Relaxed structures from a DFT study of Ni on Al's site in InAlP2 (P-4m2)

They can include metastable forms and reference structures, such as a clean host or a free molecule. Learned potentials proposed many of the starting structures, and made any amorphous part.

A periodic cell (Al11In12NiP24, charge -1, atomic moments summing to 1.6 μB), relaxed in r2SCAN:
48
Lattice="-4.0164 -8.0328 -5.6938 4.0164 -8.0328 5.6938 -8.0328 4.0164 5.6938" pbc="T T T"
In -4.035 -7.992 -5.651
Al -6.068 -6.026 -2.865
Al -2.003 -10.006 -2.829
P -2.006 -12.044 -1.554
P -6.028 -8.03 -1.551
P -2.007 -7.937 -1.644
P -2.013 -4.114 -1.643
P -6.037 -4.026 -1.552
In -3.972 -4.023 -0.051
In -0.051 -4.015 -0.051
In -0.015 -12.08 0.044
In -4.012 -12.038 0.004
In -8.026 -8.026 0.017
In -3.966 -8.027 -0.05
In -0.048 -8.035 -0.047
In -8.014 -3.968 0.052
P -0.01 -10.031 1.548
P -4.022 -6.027 1.532
P -0.003 -6.024 1.526
P -3.974 -2.023 1.539
P 0.016 -2.015 1.537
P -0.031 -14.052 1.626
P -4.022 -10.022 1.552
P -8.021 -6.015 1.568
P -8.012 -2.003 1.643
Ni -10.049 -2.01 2.702
Al -2.01 -6.026 2.827
Al 1.993 -6.024 2.84
Al -5.98 -2.011 2.832
Al -1.98 -2.004 2.843
Al 1.991 -10.076 2.872
Al -6.018 -10.037 2.878
Al -2.011 -10.047 2.853
Al -6.009 -6.029 2.864
P -2.017 -8.028 4.137
P 2.006 -8.034 4.14
P -6.015 -4.013 4.148
P -2.007 -4.019 4.136
P -6.025 -12.041 4.183
P -6.021 -8.034 4.178
P -6.016 -0.007 4.152
In -4 -8.071 5.745
In -0.002 -8.037 5.694
In -4.011 -4.024 5.708
P -0.053 -6.02 7.242
P -4.031 -6.028 7.265
P -4.011 -2.009 7.262
Al -2.031 -6.019 8.574

A periodic cell (Al11In12NiP24, charge +1), relaxed in r2SCAN with forces of up to 0.11 eV/Å left:
48
Lattice="-4.0164 -8.0328 -5.6938 4.0164 -8.0328 5.6938 -8.0328 4.0164 5.6938" pbc="T T T"
In -4.01 -7.998 -5.663
P -4.017 -5.999 -3.953
Al -6.111 -6.003 -2.811
P -2.025 -7.872 -1.732
P -2.029 -4.155 -1.733
P -6.05 -8.042 -1.579
P -2.007 -12.032 -1.543
P -6.074 -3.976 -1.54
In -4.003 -7.991 -0.088
In -4.005 -4.05 -0.075
In 0.006 -12.05 0.031
In -8.018 -8.029 0.018
In -8.046 -3.975 0.079
P -4.013 -9.998 1.505
P -0.035 -9.994 1.522
P -4.01 -6.026 1.518
P -0.01 -6.026 1.528
P -3.976 -2.026 1.485
P -0.008 -2.037 1.506
P -8.001 -6.02 1.578
P -8.046 -1.983 1.771
Ni -10.05 -1.996 2.655
Al -2.037 -10.016 2.839
Al -10.039 -6.012 2.787
Al -2.022 -6.029 2.838
Al -2.006 -2.015 2.82
Al -6 -10.009 2.852
Al -5.988 -6.027 2.861
Al -5.927 -2.007 2.855
P 2.009 -8.029 4.148
P -5.983 -4.017 4.141
P -2.011 -4.015 4.118
P -5.987 0.008 4.141
P -6.01 -12.001 4.183
P -6.012 -8.031 4.186
P -2.033 -8.034 4.156
In -8.058 -3.972 5.587
In -8.063 -0.039 5.591
In -0.012 -8.013 5.688
In -3.989 -3.999 5.703
In -0.017 -3.999 5.686
In -4.02 -8.026 5.757
P -0.033 -6.001 7.235
P -4.001 -5.998 7.277
P -4.003 -1.996 7.27
Al -6.039 -6.018 8.483
Al -6.03 -2.001 8.513
Al -2.001 -5.995 8.583

A periodic cell (Al11In12NiP24, charge +1, atomic moments summing to 1.4 μB), relaxed in r2SCAN with forces of up to 0.15 eV/Å left:
48
Lattice="-4.0164 -8.0328 -5.6938 4.0164 -8.0328 5.6938 -8.0328 4.0164 5.6938" pbc="T T T"
In -3.989 -8.01 -5.655
P -3.945 -6.018 -3.981
Ni -2.013 -6.02 -2.852
Al -6.047 -6.015 -2.801
P -2.035 -7.961 -1.731
P -2.03 -4.077 -1.714
P -6.046 -8.053 -1.572
P -2 -12.055 -1.529
P -6.056 -3.994 -1.533
In -4.011 -8.02 -0.059
In 0.021 -12.056 0.044
In -8.027 -8.047 0.017
In -4.005 -4.035 -0.045
In -8.041 -3.998 0.077
P -4.006 -10.022 1.526
P -0.023 -10.003 1.539
P -4.007 -6.033 1.517
P -0.02 -6.03 1.529
P -4.014 -2.023 1.514
P -0.022 -2.039 1.524
P -8.014 -6.044 1.566
P -8.117 -2.01 1.718
Al -10.047 -6.063 2.8
Al -6.001 -6.046 2.848
Al -2.025 -6.04 2.846
Al -2.02 -2.026 2.832
Al -6.007 -10.026 2.853
Al -2.023 -10.028 2.853
Al -5.993 -2.019 2.859
P -6.005 -4.033 4.129
P -2.017 -4.027 4.127
P -6.004 -0.003 4.131
P -6 -12.025 4.173
P -6.013 -8.04 4.178
P -2.033 -8.042 4.169
P 2.02 -8.015 4.166
In -8.054 -3.992 5.615
In -8.058 -0.025 5.62
In -0.005 -8.021 5.695
In -4.004 -4.011 5.704
In -0.013 -4.013 5.692
In -4.031 -8.035 5.763
P 0.011 -6.012 7.247
P -3.994 -6.005 7.274
P -4.011 -2.009 7.267
Al -6.026 -5.983 8.512
Al -6.034 -2.007 8.525
Al -1.983 -6.006 8.571

A periodic cell (Al11In12NiP24, charge +1, atomic moments summing to 2.7 μB), relaxed in r2SCAN with forces of up to 0.18 eV/Å left:
48
Lattice="-4.0164 -8.0328 -5.6938 4.0164 -8.0328 5.6938 -8.0328 4.0164 5.6938" pbc="T T T"
Al -2.022 -10.03 -2.847
Al -5.999 -6.02 -2.829
Ni -2.015 -6.026 -2.836
P -6.029 -8.04 -1.552
P -2.023 -7.955 -1.643
P -2.017 -4.092 -1.642
P -2.004 -12.047 -1.545
P -6.028 -4 -1.535
In 0.008 -12.07 0.012
In -3.997 -8.021 -0.032
In -0.033 -8.023 -0.044
In -8.041 -3.995 0.011
In -3.99 -4.028 -0.024
In -0.03 -4.021 -0.042
P -4.001 -10.031 1.538
P -0.001 -10.03 1.547
P -4.012 -6.028 1.546
P -0.014 -6.026 1.548
P -4.032 -2.016 1.544
P -8.036 -6.018 1.565
P -0.019 -2.014 1.552
P 0.096 -14.049 1.659
P -8.142 -2.004 1.668
Al -6.011 -10.032 2.835
Al -2.003 -10.04 2.841
Al -6.015 -6.03 2.844
Al -2.018 -6.032 2.849
Al 1.993 -6.026 2.846
Al -2.026 -2.012 2.844
Al -6.039 -2.014 2.852
P -6.016 -12.033 4.139
P -6.024 -8.038 4.141
P -6.029 -4.026 4.135
P -2.011 -4.021 4.144
P -6.022 0.004 4.132
P -2.013 -8.046 4.16
P 2.016 -8.035 4.152
In -8.019 -12.022 5.708
In -4.029 -8.049 5.7
In 0.005 -8.029 5.696
In -4.02 -4.013 5.679
In 0.001 -4.016 5.689
In -4.019 0 5.685
P -4.001 -6.025 7.26
P 0.031 -6.018 7.254
P -4.021 -2.007 7.256
Al -6.023 -6.034 8.541
Al -1.98 -6.016 8.547

A periodic cell (Al11In12NiP24, charge +3), relaxed in r2SCAN:
48
Lattice="-4.0164 -8.0328 -5.6938 4.0164 -8.0328 5.6938 -8.0328 4.0164 5.6938" pbc="T T T"
P -3.901 -6.01 -3.983
Ni -2.015 -6.023 -2.857
Al -6.037 -6.007 -2.791
P -2.052 -7.916 -1.745
P -2.023 -4.122 -1.74
P -6.04 -8.048 -1.588
P -2.016 -12.05 -1.534
P -6.03 -3.986 -1.539
In -8.021 -8.048 0.027
In -4.042 -8.018 -0.019
In -12.009 -4.018 -0.002
In -4.019 -4.046 -0.007
In -8.042 -4.018 0.053
P -3.999 -10.027 1.525
P -0.026 -10.018 1.544
P -4.007 -6.036 1.532
P -0.028 -6.032 1.55
P -4.03 -2.02 1.514
P -0.043 -2.027 1.53
P -8.018 -6.032 1.578
P -8.158 -2 1.741
Al -5.999 -10.022 2.841
Al -10.06 -6.065 2.782
Al -2.041 -2.034 2.845
Al -2.026 -10.019 2.855
Al -6.004 -6.044 2.855
Al -2.033 -6.041 2.868
Al -5.989 -2.026 2.891
P -6.027 -4.04 4.141
P -2.024 -4.027 4.131
P -6.005 -0.001 4.129
P -5.988 -12.023 4.159
P -6.014 -8.042 4.17
P -2.021 -8.047 4.174
P 2.018 -8.028 4.163
In -8.053 -3.986 5.64
In -8.039 -0.036 5.642
In -8.017 -8.017 5.695
In -4.032 -8.012 5.73
In -0.001 -8.021 5.7
In -4.006 -4.005 5.703
In -0.021 -4.01 5.692
P 0.038 -6.011 7.235
P -3.974 -6.011 7.279
P -4.011 -2.01 7.273
Al -6.014 -5.982 8.479
Al -6.031 -2.009 8.517
Al -1.952 -6.009 8.564

A periodic cell (Al11In12NiP24, charge -3), relaxed in r2SCAN:
48
Lattice="-4.0164 -8.0328 -5.6938 4.0164 -8.0328 5.6938 -8.0328 4.0164 5.6938" pbc="T T T"
P -3.876 -6.02 -4.011
Al -5.95 -6.016 -2.9
Al -2.014 -9.974 -2.792
Ni -2.007 -6.025 -2.845
P -1.999 -7.897 -1.682
P -2.002 -4.148 -1.685
P -2.011 -12.042 -1.568
P -6.016 -4.026 -1.556
P -6.01 -8.02 -1.548
In -0.095 -8.059 -0.055
In -3.909 -8.038 -0.066
In -3.916 -3.994 -0.073
In -0.097 -3.975 -0.06
In -4.01 -12.048 0.003
In -8.029 -8.013 -0.006
In -0.021 -15.963 0.075
In -0.022 -12.145 0.07
In -7.998 -3.926 0.061
P 0.007 -10.049 1.544
P -4.012 -6.019 1.525
P -0.008 -6.015 1.514
P -4.024 -10.036 1.561
P -8.035 -6.018 1.561
P -4.022 -2.006 1.56
P 0.007 -1.99 1.554
P -8.169 -2.018 1.681
Al -1.99 -10.061 2.842
Al -6.015 -6.036 2.845
Al -2.004 -6.03 2.817
Al 1.976 -6.025 2.841
Al -6.088 -2.007 2.791
Al -1.999 -1.986 2.84
Al 1.995 -10.106 2.899
Al -6.025 -10.048 2.877
P -2.016 -8.032 4.127
P 2.008 -8.037 4.127
P -6.036 -4.017 4.133
P -2.014 -4.017 4.136
P -6.034 -0.004 4.145
P -6.029 -12.049 4.175
P -6.028 -8.038 4.166
In 0 -8.035 5.689
In -4.037 -4.032 5.694
In -4.006 -8.138 5.763
P -4.026 -6.035 7.25
P -0.004 -6.022 7.256
P -4.021 -2.007 7.25
Al -2.021 -6.017 8.559

A periodic cell (Al11In12NiP24, charge -2, atomic moments summing to 0.8 μB), relaxed in r2SCAN with forces of up to 0.21 eV/Å left:
48
Lattice="-4.0164 -8.0328 -5.6938 4.0164 -8.0328 5.6938 -8.0328 4.0164 5.6938" pbc="T T T"
In -4.027 -7.957 -5.606
Al -6.009 -6.014 -2.877
Al -2.007 -10.035 -2.814
P -2.011 -7.969 -1.692
P -2.018 -4.079 -1.692
P -6.03 -8.035 -1.568
P -1.999 -12.064 -1.547
P -6.055 -4.014 -1.549
In -3.947 -8.038 -0.082
In -0.065 -8.045 -0.087
In -3.957 -4.009 -0.086
In -0.073 -4.002 -0.087
In -4.015 -12.05 0.002
In -8.021 -8.027 0.002
In -0.008 -12.107 0.082
In -8.016 -3.952 0.087
P -4.031 -10.026 1.545
P -0.009 -10.012 1.544
P -4.006 -6.027 1.511
P -0.009 -6.023 1.502
P -4.002 -2.016 1.531
P 0.013 -2.028 1.537
P -8.02 -6.037 1.569
P 0.071 -14.046 1.686
P -8.105 -2.012 1.687
Al -2.014 -10.045 2.843
Al -5.999 -6.044 2.848
Al -2.006 -6.034 2.818
Al 1.983 -6.025 2.836
Ni -10.04 -2.008 2.842
Al -6.032 -2.014 2.801
Al -1.993 -2.003 2.823
Al -6.023 -10.039 2.881
Al 1.99 -10.045 2.886
P -2.031 -8.031 4.144
P -6.005 -4.022 4.129
P -2.006 -4.019 4.125
P -6.011 -0.01 4.139
P -6.026 -12.037 4.193
P -6.019 -8.037 4.185
P 2.015 -8.013 4.152
In -0.006 -8.024 5.69
In -4.013 -4.026 5.697
In -4.009 -8.098 5.786
P -4.024 -6.012 7.269
P -0.026 -6.017 7.259
P -4.016 -2.009 7.255
Al -2.022 -6.009 8.577

A periodic cell (Al11In12NiP24, atomic moments summing to 2.1 μB), relaxed in r2SCAN with forces of up to 0.18 eV/Å left:
48
Lattice="-4.0164 -8.0328 -5.6938 4.0164 -8.0328 5.6938 -8.0328 4.0164 5.6938" pbc="T T T"
Al -5.997 -6.016 -2.832
Ni -2.014 -6.025 -2.841
P -6.032 -8.04 -1.562
P -2.023 -7.955 -1.643
P -2.015 -4.091 -1.645
P -2.003 -12.043 -1.547
P -6.035 -4.003 -1.541
In 0.011 -12.066 0.022
In -8.03 -8.034 0.006
In -4 -8.024 -0.029
In -0.029 -8.02 -0.039
In -12.031 -3.989 0.023
In -8.037 -3.992 0.039
In -3.994 -4.025 -0.025
P -4.008 -10.03 1.539
P -0.01 -10.025 1.541
P -4.013 -6.027 1.54
P -0.011 -6.024 1.544
P -4.036 -2.017 1.539
P -0.021 -2.018 1.539
P 0.087 -14.049 1.635
P -8.029 -6.028 1.558
P -8.129 -2.008 1.641
Al -6.015 -10.034 2.848
Al -2.009 -10.036 2.85
Al -10.049 -6.013 2.831
Al -6.018 -6.033 2.848
Al -2.017 -6.034 2.85
Al 2 -6.024 2.839
Al -6.05 -2.016 2.848
Al -2.025 -2.014 2.842
P -6.012 -12.039 4.149
P 2.018 -8.036 4.15
P -6.023 -4.025 4.138
P -2.015 -4.021 4.137
P -6.017 -0.002 4.136
P -6.018 -8.036 4.152
P -2.022 -8.04 4.159
In -4.028 -8.052 5.734
In 0.001 -8.029 5.696
In -4.017 -4.014 5.698
In -0.003 -4.015 5.692
In -8.058 -0.009 5.655
P 0.025 -6.019 7.249
P -3.998 -6.017 7.255
P -4.016 -2.007 7.254
Al -6.021 -6.033 8.526
Al -1.987 -6.018 8.552

A periodic cell (Al11In12NiP24, charge +2, atomic moments summing to 0.7 μB), relaxed in r2SCAN:
48
Lattice="-4.0164 -8.0328 -5.6938 4.0164 -8.0328 5.6938 -8.0328 4.0164 5.6938" pbc="T T T"
P -3.947 -5.998 -3.974
Al -6.065 -6 -2.806
P -2.043 -7.901 -1.732
P -2.027 -4.119 -1.733
P -6.046 -8.039 -1.587
P -2.012 -12.04 -1.541
P -6.049 -3.977 -1.545
In -4.027 -8.002 -0.057
In -8.022 -8.033 0.015
In -4.013 -4.039 -0.044
In -8.042 -3.995 0.055
P -4.005 -10.008 1.512
P -0.029 -10 1.529
P -4.011 -6.026 1.519
P -0.022 -6.022 1.532
P -4.009 -2.016 1.497
P -0.028 -2.025 1.518
P -8.012 -6.021 1.573
P -8.11 -1.987 1.74
Al -5.999 -10.011 2.841
Al -2.03 -10.014 2.843
Al -10.05 -6.039 2.781
Al -2.03 -6.029 2.847
Ni -10.045 -1.997 2.776
Al -2.028 -2.019 2.829
Al -5.998 -6.031 2.852
Al -5.968 -2.009 2.865
P -6.007 -4.022 4.133
P -2.018 -4.016 4.119
P -5.997 0.01 4.128
P -5.999 -12.007 4.163
P -6.013 -8.032 4.172
P -2.025 -8.034 4.157
P 2.016 -8.02 4.151
In -8.053 -3.974 5.608
In -8.048 -0.028 5.612
In -8.006 -12.029 5.701
In -8.02 -8.018 5.702
In -4.025 -8.011 5.732
In -0.006 -8.012 5.687
In -3.999 -3.995 5.695
In -0.02 -3.999 5.684
P 0.011 -6.001 7.229
P -3.985 -5.999 7.27
P -4.007 -1.997 7.266
Al -6.024 -5.988 8.474
Al -6.032 -2 8.506
Al -1.972 -5.996 8.564

A periodic cell (Al11In12NiP24, charge +2, atomic moments summing to 1.9 μB), relaxed in r2SCAN with forces of up to 0.13 eV/Å left:
48
Lattice="-4.0164 -8.0328 -5.6938 4.0164 -8.0328 5.6938 -8.0328 4.0164 5.6938" pbc="T T T"
P -3.936 -6.004 -3.962
Ni -2.014 -6.009 -2.851
Al -6.048 -6.006 -2.806
P -2.041 -7.953 -1.738
P -2.033 -4.062 -1.727
P -6.044 -8.044 -1.572
P -2 -12.049 -1.535
P -6.05 -3.977 -1.536
In -4.009 -8.009 -0.071
In -4.001 -4.027 -0.058
In 0.019 -12.045 0.027
In -12.023 -3.983 0.025
In -8.045 -3.991 0.042
P -4.004 -10.013 1.519
P -0.016 -9.993 1.534
P -4.007 -6.023 1.515
P -0.017 -6.021 1.524
P -4.012 -2.012 1.509
P -0.019 -2.029 1.527
P -8.02 -6.027 1.562
P -8.129 -1.993 1.73
Al -6.004 -10.014 2.838
Al -2.017 -10.019 2.834
Al -10.051 -6.055 2.807
Al -6.001 -6.035 2.836
Al -2.021 -6.029 2.83
Al 1.995 -6.013 2.831
Al -5.987 -2.007 2.85
Al -2.02 -2.015 2.82
P -6.013 -4.023 4.114
P -2.014 -4.017 4.122
P -6.01 0.012 4.118
P -6.006 -12.012 4.156
P -6.017 -8.031 4.16
P -2.025 -8.034 4.162
P 2.023 -8.003 4.161
In -8.06 -3.983 5.601
In -8.065 -0.013 5.607
In -4.029 -8.02 5.723
In 0 -8.009 5.68
In -4.009 -3.997 5.673
In -0.011 -4.003 5.675
In -4.017 -0.004 5.686
P 0.019 -6.001 7.242
P -3.994 -5.996 7.266
P -4.014 -2 7.26
Al -6.027 -5.968 8.51
Al -1.977 -5.994 8.556

A periodic cell (Al23In24NiP48, charge -1, atomic moments summing to 1.6 μB), relaxed in r2SCAN:
96
Lattice="0 8.0328 11.3876 8.0328 -12.0491 0 8.0328 12.0491 0" pbc="T T T"
In 8.026 -12.003 0.043
In 8.025 -8.081 0.047
In 4.015 -4.007 0.002
In 8.03 -4.027 0.004
In 12.053 -4.028 0.005
In 4.025 0.044 0.043
In 4.029 3.971 0.044
In 8.034 8.042 0.001
P 8.032 -2.011 1.547
P 12.048 -2.011 1.547
P 8.056 2.009 1.544
P 12.026 2.009 1.545
P 8.033 6.027 1.549
P 12.047 6.026 1.549
P 8.022 -10.045 1.638
P 8.031 -6.031 1.554
P 4.015 -2.004 1.554
P 4.027 2.007 1.631
P 4.015 6.017 1.555
P 8.032 10.045 1.552
Ni 2.01 2.012 2.704
Al 10.039 -2.016 2.848
Al 6.046 2.008 2.83
Al 10.039 2.006 2.85
Al 14.032 2.006 2.834
Al 10.038 6.033 2.849
Al 6.024 10.046 2.849
Al 10.038 -6.072 2.867
Al 6.022 -6.031 2.852
Al 6.021 -2.004 2.851
Al 6.022 6.019 2.851
Al 10.039 10.093 2.867
P 2.007 0.109 4.049
P 2.009 3.913 4.05
P 6.027 -4.017 4.145
P 10.042 -4.031 4.141
P 6.03 0.002 4.143
P 10.042 -0.006 4.149
P 14.053 0 4.146
P 6.029 4.013 4.144
P 10.041 4.02 4.148
P 14.052 4.012 4.146
P 6.023 8.033 4.144
P 10.04 8.049 4.139
In 3.965 0.017 5.636
In 0.052 4.009 5.639
In 3.964 4.008 5.639
In 8.085 12.062 5.639
In 8.037 -4.022 5.701
In 8.027 -0.006 5.699
In 12.056 -0.007 5.7
In 8.027 4.016 5.698
In 12.054 4.016 5.7
In 4.013 8.027 5.701
In 8.035 8.04 5.696
In 12.047 8.04 5.696
P 8.039 -6.04 7.237
P 4.014 2.01 7.224
P 4.007 6.01 7.237
P 8.032 6.026 7.247
P 12.047 6.028 7.249
P 8.032 10.056 7.23
P 12.046 10.06 7.227
P 8.034 14.061 7.224
P 8.039 -2.012 7.252
P 8.035 2.005 7.252
P 12.044 2.004 7.252
P 4.009 10.037 7.253
Al 6.017 -2.003 8.535
Al 6.012 2.003 8.533
Al 6.013 6.023 8.537
Al 10.038 6.026 8.546
Al 14.065 6.025 8.538
Al 6.028 10.043 8.537
Al 10.038 10.047 8.526
Al 6.034 14.053 8.531
Al 10.039 14.06 8.521
Al 10.039 -2.012 8.568
Al 10.039 1.992 8.561
Al 2.006 6.035 8.552
P 6.032 -0.001 9.838
P 2.008 4.014 9.834
P 6.024 4.013 9.832
P 10.042 4.013 9.839
P 14.058 4.014 9.831
P 6.018 8.033 9.833
P 10.042 8.039 9.832
P 14.064 8.036 9.833
P 6.02 12.049 9.835
P 10.041 12.054 9.828
P 10.043 -0.01 9.87
P 2.01 8.035 9.868
In 8.029 8.035 11.382
In 12.053 8.035 11.383
In 8.033 12.05 11.382
In 12.048 12.049 11.383

A periodic cell (Al23In24NiP48, charge +1, atomic moments summing to 1.4 μB), relaxed in r2SCAN:
96
Lattice="0 8.0328 11.3876 8.0328 -12.0491 0 8.0328 12.0491 0" pbc="T T T"
In 8.057 -8.048 0.043
In 0.026 0.027 0.037
In 3.998 0.022 0.039
In 4.001 3.997 0.04
In 12.041 4.023 0.004
P 4.021 -2.011 1.546
P 8.03 -2.011 1.536
P 12.053 -2.011 1.535
P 8.024 2.014 1.545
P 12.056 2.011 1.548
P 4.025 6.027 1.547
P 8.031 6.029 1.546
P 8.024 10.042 1.54
P 8.027 -6.022 1.552
P 12.047 6.031 1.553
P 8.131 -10.041 1.679
P 3.908 2.01 1.677
Al 6.018 -6.014 2.85
Al 10.044 -6.007 2.826
Al 6.029 -2.014 2.841
Al 10.039 -2.013 2.826
Al 10.037 2.014 2.847
Al 6.029 6.035 2.849
Al 10.036 6.037 2.841
Al 6.017 10.037 2.843
Al 10.038 10.031 2.819
Ni 2.002 2.013 2.885
Al 6.017 2.015 2.853
Al 14.056 2.012 2.863
P 2.004 0.067 4.014
P 2.008 3.958 4.025
P 6.028 -4.012 4.146
P 10.044 -4.014 4.138
P 6.032 -0.001 4.13
P 10.044 -0.007 4.127
P 14.052 -0.004 4.137
P 6.031 4.024 4.143
P 10.043 4.03 4.143
P 14.052 4.025 4.142
P 6.025 8.037 4.148
P 10.041 8.045 4.148
In 4 0.021 5.633
In 0.017 4.003 5.648
In 8.049 12.069 5.644
In 8.038 -4.009 5.689
In 8.043 0.002 5.689
In 12.039 0.002 5.694
In 4.002 4.003 5.65
In 8.04 4.02 5.705
In 12.046 4.016 5.705
In 4.013 8.043 5.69
In 8.032 8.038 5.693
In 12.052 8.036 5.69
P 8.048 -6.031 7.221
P 8.035 -2.003 7.239
P 4.01 2.001 7.22
P 8.033 2.003 7.245
P 12.047 2.003 7.248
P 4 6.021 7.221
P 12.055 6.032 7.248
P 4.014 10.046 7.245
P 8.041 10.058 7.224
P 12.042 10.063 7.216
P 8.038 14.058 7.224
P 8.026 6.034 7.25
Al 6.027 -1.99 8.532
Al 10.039 -2.007 8.542
Al 6.028 2.003 8.54
Al 10.04 2.006 8.547
Al 2.006 6.022 8.536
Al 6.006 6.025 8.537
Al 10.041 6.035 8.539
Al 14.073 6.023 8.535
Al 6.024 10.051 8.534
Al 10.041 10.054 8.528
Al 6.022 14.05 8.536
Al 10.039 14.059 8.528
P 2.012 4.017 9.826
P 6.017 4.016 9.827
P 10.041 4.019 9.83
P 14.065 4.014 9.826
P 2.011 8.041 9.847
P 6.003 8.046 9.847
P 10.041 8.045 9.828
P 14.077 8.053 9.844
P 10.043 12.055 9.828
P 6.035 -0.007 9.862
P 10.042 -0.01 9.854
P 6.014 12.041 9.854
In 4.014 4.012 11.377
In 8.029 4.018 11.37
In 12.053 4.019 11.369
In 8.031 8.038 11.378
In 12.048 8.038 11.38
In 8.037 12.054 11.383
In 8.036 16.06 11.373

A periodic cell (Al23In24NiP48, charge -3), relaxed in r2SCAN:
96
Lattice="0 8.0328 11.3876 8.0328 -12.0491 0 8.0328 12.0491 0" pbc="T T T"
In 4.017 -3.991 0.011
In 8.027 -4.039 0.015
In 12.058 -4.043 0.018
In 8.02 0.01 0
In 12.065 0.009 0.002
In 8.035 8.058 0.012
In 8.025 -11.948 0.076
In 8.02 -8.132 0.071
In 4.033 0.1 0.076
In 4.036 3.916 0.073
P 8.033 6.025 1.549
P 12.051 6.025 1.546
P 8.04 -6.038 1.558
P 4.008 -1.996 1.56
P 8.034 -2.008 1.553
P 12.05 -2.01 1.553
P 8.027 2.012 1.553
P 12.059 2.012 1.556
P 4.006 6.009 1.562
P 8.04 10.053 1.56
P 8.178 -10.038 1.679
P 3.879 2.007 1.678
Al 5.946 2.008 2.787
Al 10.042 2.007 2.828
Al 14.14 2.01 2.787
Al 10.037 -6.082 2.911
Al 6.034 -6.037 2.85
Al 6.011 -1.997 2.853
Al 10.041 -2.003 2.86
Ni 2.015 2.011 2.852
Al 6.012 6.013 2.851
Al 10.042 6.018 2.851
Al 6.037 10.052 2.854
Al 10.038 10.103 2.911
P 2.015 0.128 4.008
P 2.01 3.895 4.006
P 6.029 -4.018 4.147
P 6.003 0.009 4.14
P 14.086 0.01 4.139
P 6.003 4.007 4.137
P 10.044 4.006 4.144
P 14.086 4.008 4.139
P 6.024 8.031 4.149
P 10.043 8.023 4.145
P 10.041 -4.008 4.153
P 10.044 0.01 4.153
In 3.911 -0.01 5.628
In 0.116 4.04 5.629
In 3.907 4.041 5.623
In 8.148 12.041 5.627
In 8.037 -4.02 5.715
In 8.005 -0.003 5.685
In 12.084 -0.002 5.684
In 8.008 4.011 5.675
In 12.079 4.013 5.676
In 4.013 8.027 5.713
In 8.038 8.037 5.704
In 12.047 8.039 5.703
P 4.006 2.016 7.203
P 8.032 2.008 7.246
P 12.051 2.01 7.246
P 8.03 6.012 7.248
P 12.054 6.017 7.248
P 8.035 10.044 7.248
P 8.043 14.066 7.208
P 8.039 -6.026 7.265
P 8.038 -2.001 7.257
P 4.01 6.021 7.264
P 4.014 10.047 7.254
P 12.05 10.042 7.253
Al 6.015 -2.01 8.547
Al 5.994 2.001 8.515
Al 6.015 6.033 8.548
Al 10.041 6.018 8.545
Al 6.036 10.042 8.543
Al 10.04 10.037 8.54
Al 6.053 14.053 8.517
Al 10.041 14.062 8.511
Al 10.043 -2.005 8.579
Al 10.041 1.983 8.558
Al 14.066 6.035 8.551
Al 2.007 6.056 8.575
P 6.035 0.008 9.822
P 2.009 4.014 9.838
P 6.026 4.01 9.829
P 10.044 4.008 9.842
P 14.059 4.012 9.83
P 6.023 8.034 9.831
P 10.043 8.028 9.844
P 14.066 8.03 9.84
P 6.018 12.057 9.821
P 10.043 12.055 9.834
P 10.044 0 9.872
P 2.013 8.045 9.881
In 8.022 12.044 11.377
In 12.063 12.042 11.377

A periodic cell (Al23In24NiP48, charge -2, atomic moments summing to 0.8 μB), relaxed in r2SCAN:
96
Lattice="0 8.0328 11.3876 8.0328 -12.0491 0 8.0328 12.0491 0" pbc="T T T"
In 4.012 -4.005 0.001
In 8.022 -4.028 0.001
In 12.055 -4.031 0.004
In 8.033 8.045 0.001
In 8.033 -11.973 0.084
In 8.027 -8.103 0.081
In 4.02 0.072 0.083
In 4.026 3.947 0.081
P 8.03 -2.006 1.543
P 12.046 -2.006 1.544
P 8.043 2.013 1.543
P 12.036 2.013 1.546
P 8.032 6.024 1.546
P 12.043 6.024 1.546
P 8.031 -6.019 1.558
P 4.01 -2.014 1.558
P 4.009 6.029 1.561
P 8.033 10.037 1.556
P 8.104 -10.038 1.683
P 3.942 2.009 1.675
Al 6.017 -2.003 2.849
Al 10.037 -1.994 2.848
Al 5.998 2.008 2.801
Al 10.038 2.009 2.839
Al 14.078 2.01 2.809
Al 6.025 10.046 2.849
Al 6.022 -6.028 2.85
Al 10.034 -6.03 2.89
Ni 2.01 2.01 2.853
Al 6.017 6.021 2.85
Al 10.036 6.012 2.851
Al 10.036 10.05 2.89
P 2.004 0.057 4.015
P 2.002 3.962 4.014
P 6.026 -4.015 4.15
P 6.022 0.005 4.136
P 10.041 0.009 4.149
P 14.058 0.003 4.138
P 6.021 4.011 4.136
P 14.054 4.014 4.139
P 6.02 8.034 4.15
P 10.039 -3.987 4.151
P 10.04 4.008 4.151
P 10.04 8.007 4.153
In 3.939 -0.002 5.613
In 0.073 4.027 5.619
In 3.936 4.025 5.615
In 8.107 12.048 5.619
In 8.035 -4.015 5.711
In 8.016 -0.004 5.693
In 12.065 -0.004 5.693
In 8.015 4.014 5.691
In 12.062 4.015 5.695
In 4.01 8.035 5.71
In 8.031 8.038 5.705
In 12.047 8.039 5.704
P 8.04 -6.035 7.245
P 4.007 2.009 7.198
P 4.002 6.013 7.242
P 8.029 10.056 7.238
P 12.047 10.057 7.237
P 8.036 14.063 7.202
P 8.037 -2.002 7.259
P 8.031 2.006 7.252
P 12.043 2.005 7.253
P 8.025 6.019 7.253
P 12.051 6.023 7.255
P 4.006 10.047 7.26
Al 6.016 -2.003 8.546
Al 5.999 1.999 8.521
Al 6.004 6.031 8.541
Al 10.037 6.024 8.545
Al 14.07 6.035 8.546
Al 6.026 10.044 8.545
Al 10.037 10.045 8.529
Al 6.042 14.05 8.521
Al 10.037 14.061 8.504
Al 10.037 -2.008 8.584
Al 10.036 1.985 8.565
Al 2.004 6.048 8.562
P 6.04 0.004 9.839
P 2.007 4.013 9.828
P 6.018 4.011 9.824
P 10.04 4.013 9.838
P 14.06 4.013 9.825
P 6.003 8.035 9.84
P 10.04 8.036 9.834
P 14.075 8.04 9.846
P 6.009 12.053 9.835
P 10.04 12.058 9.824
P 10.042 -0.004 9.883
P 2.01 8.039 9.884
In 8.02 8.041 11.379
In 12.057 8.042 11.381
In 8.025 12.049 11.374
In 12.053 12.048 11.375
